r²SCAN+rVV10//rev-vdW-DF2 gives dissociation of adsorbed TaCl into adsorbed Ta and Cl on Al-terminated Al3Ta(110) precovered with 17.2 Al per nm² (1.4 nm² cell) (remark: the same calculation in rev-vdW-DF2 missed its lab check on clean surfaces' barriers; a lower path, on which other bonds change too, may exist; the top lies below the separated reactants or products) a change in apparent activation energy relative to the clean surface, both measured from the gas phase of 0.02 eV.

rev-vdW-DF2 predicts that Ir(100) with adsorbed CH2CH(CH)O (remark: this method missed its lab check) has a formation energy (gas-phase references: CH4, H2O, H2) of 2.36 eV.

HSE06 on r²SCAN geometries predicts that a Ga atom (bonded to 4 O; 3.11 Å from the defect) at an O vacancy holding one H (charge -1; as H on metal; the missing O was bonded to 3 Ga; nearest metals Ga at 1.4 Å, Ga at 1.7 Å, Ga at 2.1 Å, Ga at 3.1 Å and Ga at 3.5 Å) in glassy Ga2O3 (remark: such values missed their lab check; a learned potential made the glass; metals trap two of the electrons) has a ⁷¹Ga quadrupole coupling constant (C_Q) of -10.9 MHz.

RPBE//rev-vdW-DF2 predicts that SiClN(C(CH3)(NCH(CH3)2))(CH(CH3)2) adsorbed on Ni/Si-terminated NiSi(010) (axes b < a < c) (remark: the same calculation in rev-vdW-DF2 missed its lab check; may include a sideways shift of the top layer, which this method favours) has a ΔEf (references: CH4(g), NH3(g), SiH4(g), HCl(g), H2(g)) of 7.43 eV.

LAK on r²SCAN geometries predicts that Si-substituted R3m InGaZnO4 (Zn-site fraction 4%, dopant density 4.9×10²⁰ cm⁻³) (crystal with Ga and Zn in separate layers, periodic array of neutral dopants, at the undoped r2SCAN lattice, site symmetry m, no spin-orbit coupling) (remark: not checked against measurements) has an impurity potential seen by electrons 0.80 eV from EC at a crystal momentum transfer of 0.50 Å⁻¹ (rms matrix element × V_cell) of 54 eV Å³.

PBEsol at r²SCAN's lattice predicts that Zn_Ga–F_i in gallium nitride (GaN) (charge -1, Cs symmetry, local vibrational mode: the 3rd highest of 6, mostly of atoms other than the defect's F) (remark: may lie within the host's longitudinal optical band) has a harmonic vibrational frequency of 729 cm⁻¹.

transition-state theory on rev-vdW-DF2//r²SCAN+rVV10 predicts that the ligand transfer F* + SOCl2 → Cl* + SOFCl, which hands Cl to a top Si atom (originally bonded to 3 O and 1 F) on a-SiO2 with 4.1 F/nm² (1.45 nm² cell) (remark: r2SCAN+rVV10 missed its lab check on barriers; one patch of a glass that a learned potential made; the surface is metastable, as it has a lower form) has a log10 of the rate of passing over the activation barrier in s⁻¹ per available site, gas reactant at 1 Torr, 150 °C of -20.5, a log10 of the rate of passing over the activation barrier in s⁻¹ per available site, gas reactant at 1 Torr, 250 °C of -16.4, a log10 of the rate of passing over the activation barrier in s⁻¹ per available site, gas reactant at 1 Torr, 350 °C of -13.6, a base-10 logarithm of the forward rate constant in s⁻¹ at 150 °C, with the adsorbed state as the initial state of -13.5, a base-10 logarithm of the forward rate constant in s⁻¹ at 250 °C, with the adsorbed state as the initial state of -8.6 and a base-10 logarithm of the forward rate constant in s⁻¹ at 350 °C, with the adsorbed state as the initial state of -5.3.

HSE predicts that the V_Ca defect in α-calcium fluoride (net spin 1 μB at charge +1 and 0 μB at charge 0) has a charge-state transition level (1+/0) referenced to the VBM of 1.13 eV and a charge-state transition level (1+/0) under the CBM of 8.31 eV.